Calculated properties

When the aqueous conversion of [NbO2(OH)3]²⁻ (distorted trigonal bipyramidal, singlet) to [NbO3(OH)]²⁻ (tetrahedral, singlet) (balanced by liquid water) is calculated with ωB97M-V/SMD//B3LYP-D4 with no outer waters (remark: not checked against measurements), the standard Gibbs energy change at 25 °C is 16.8 kJ/mol.
We ran r2SCAN-D4/SMD//B3LYP-D4 with no outer waters on the coordination change from octahedral [GeCl4(OH)(H2O)]⁻ to trigonal bipyramidal [GeCl4(OH)]⁻ in aqueous medium (spin multiplicity 1 for both) (balanced by liquid water) (remark: not checked against measurements) and found that its standard Gibbs energy change at 25 °C is -20.3 kJ/mol.